ZnSiN2 [I-42d], +1% biaxial strain in the (110) plane | GGA-PBEsol (remark: without LO-TO splitting) | highest Γ-point phonon frequency: 863 cm-1
CdAl4As4S [R3m], -0.75% biaxial strain in the (0001) plane | r²SCAN | ε⊥ (normal to the (0001) plane): 0.407 %
HgMoO4 [C2/c], +2.4% biaxial strain in the (100) plane, other dimensions held | r²SCAN | average distance from each atom to its closest neighbor: 1.852 Å | shortest Mo–neighbor distance in the first coordination shell: 1.718 Å | maximum first-shell Mo–neighbour separation r_max: 1.953 Å
HgZn4S2Se3 [R3m] | GGA-PBEsol | directionally averaged hole effective mass (harmonic mean): 0.239 m_0
SrCaAuSb [F-43m], on the lattice of SrCaAuBi | GGA-PBEsol | calculated band gap Eg: 0.43 eV
GaAl3N3As [Cm] | LAK | DOS near EF (about ±0.2 eV): 0.061 states/eV per atom
Mg4ZnS2Se3 [Imm2], +1.5% biaxial strain in the (001) plane, other dimensions held | HSE | calculated band gap Eg: 3.48 eV
HfGeO4 [Cmmm] | DFT-LDA | static dielectric constant: 19.3
PtRh2 [Cmcm] | TM (remark: doubtful: it includes the strain energy of another functional's geometry) | formation energy: 0.05 eV/atom
Hg2Pb2AsP2Sb [C2] | HSE03 | calculated band gap Eg: 0.00 eV
Be3ZnS3Se [P3m1] | M06-SX | calculated minimum direct energy gap: 4.817 eV
CdCaTe2 [P4/mmm] | r²SCAN | mass density: 5.546 g cm⁻³ | average distance from each atom to its closest neighbor: 3.119 Å | a: 4.411 Å | c-axis length: 6.274 Å | average Cd-site bond length (6 nearest neighbors): 3.125 Å